When the reaction (O)2GaMe* + H2O → (O)2Ga(OH)* + CH4 (co-reactant's ligand exchange; following O-H* + GaMe3 → O-GaMe2* + CH4 and then O-H* + O-GaMe2* → (O)2GaMe* + CH4; the grafted Ga is bonded to two O of the surface) on amorphous SiO2 with 4.1 OH per nm² (1.45 nm² cell) is calculated with transition-state theory on HSE06-D3(BJ)//r2SCAN+rVV10 (remark: r2SCAN+rVV10 missed its lab check on barriers; one patch of a glass that a learned potential made), the base-10 log of the elementary-step rate constant, in s⁻¹, from the adsorbed initial state at 400 °C is 0.8.
When an O vacancy with 2 N in place of 2 O beside it near the interface of amorphous HfO2 on amorphous In2O3 (2.4 Å into the amorphous In2O3 from interface 1) is calculated with HISS (remark: one site in one model; one charge is only metastable; the defect moves or rebonds away from this site; a nearby site is lower; a lower state of another sort isn't counted; an unsure charge correction; the same calculation in HSE06 missed its lab check), the thermodynamic transition level ε(+5/+4) relative to the valence band maximum of amorphous In2O3 is 5.40 eV.
We ran PBEsol on HSE06 geometries on a Se-on-O substitution in m-HfO2 (charge -1, spin 1/2, on the O site with 3 Hf at a mean 2.08 Å, about C1 symmetry, nucleus: Hf with 6 O at 2.13 to 2.25 Å and 1 Se at 2.47 Å, with the most spin) (remark: hardly checked against measurements for such a metal; the orbital term is left out, and may be large; the isotropic part lacks core polarization) and found that its Hf-177 isotropic HFCC is -5.03 MHz and its axial part (A∥ − A_iso)/2 of the ¹⁷⁷Hf hyperfine tensor is -5.68 MHz.
We ran RPBE//rev-vdW-DF2 on the bond scission of adsorbed CH3CH2O that gives CH3CHO* and H* on platinum (111) (remark: not checked against measurements) and found that its reaction energy with each species adsorbed separately is -0.28 eV.
When a single F-for-O substitution in an amorphous oxide with cation composition In:Ga:Zn = 2:1:2 (O site, original bond lengths 1.90 Å (Ga) and 2.05, 2.05, 2.05 Å (Zn)) is calculated with HISS (remark: a learned potential made the glass; not checked against measurements; one site in one model), the Fermi level, counted upwards from the conduction band minimum, at which the ion takes two electrons and parts into a neutral O vacancy and a distant ion (charge +1) is 0.52 eV.
When a free-standing 0.65 nm thick (111) film of HfN in Fm-3m (5 atomic layers, both faces Hf-terminated) is calculated with RPBE on rescaled r2SCAN geometries, the maximum atomic magnetic moment is 0.45 μB, the minimum local magnetic moment (negative if antiparallel to the largest) is -0.04 μB and the net magnetic moment per 5-atom cell (sum of atomic moments) is 0.86 μB.
We ran rev-vdW-DF2 on AlH2(acac) adsorbed on Co(0001) (acac: acetylacetonate) (remark: this method missed its lab check; some starts fell apart, so it may be short-lived) and found that its binding energy to the surface (negative if bound) is -1.93 eV and its formation energy relative to Al(s), CH4(g), H2O(g) and H2(g) is 2.30 eV.
We ran r2SCAN on r2SCAN+rVV10 geometries on a surface Al atom (bonded to 4 O and F, and to O of the adsorbate; 1.8 Å below the adsorbate-free surface's top heavy atom) beside intact adsorbed H2O2 on F/a-Al2O3 at 7.2 F atoms nm⁻² (θ = 0.90 nm⁻²) (remark: one small patch, and a learned potential made the glass; the surface is metastable, as it has a lower form; a bond of the surface opens) and found that its ground-state Bader charge of Al is 2.53 e and its Bader charge on Al in the core-hole state, including the charge of the hole is 2.99 e.